First-principles data

Si on In's site near the interface of amorphous HfO2 on amorphous In3GaZn2O8, 3.3 Å into the amorphous In3GaZn2O8 from interface 1 by HSE (remark: one site in one model; shallow levels aren't counted) => charge state stable throughout the band gap of amorphous In$_3$GaZn$_2$O$_8$ 1 e